DFT results

rhombohedral Mg2In3GaO8 [R-3m], -2.4% (11-20) biaxial strain | HSEsol+SOC | calculated Eg^dir: 3.651 eV